Simulation summary

NaLiMg2Cl6 (sodium lithium magnesium chloride) (C2/m), gap: HSE06, wavelength: 589, thickness: 500 by r2SCAN with independent particles and HSE06's gap → spread of the absorption onset energy E_onset between polarisations 0.13 eV, optical absorption coefficient α at 589 nm 0.00 per μm, independent-particle electronic dielectric constant 2.75, Abbe value 52.4
Sr3Ca5Hf4O16 (C2), gap: G0W0, wavelength: 589, thickness: 500 by r2SCAN with independent particles and G0W0's gap → spread of the absorption onset energy E_onset between polarisations 0.03 eV, optical absorption coefficient α at 589 nm 0.00 per μm, independent-particle electronic dielectric constant 3.24, Abbe value 50.3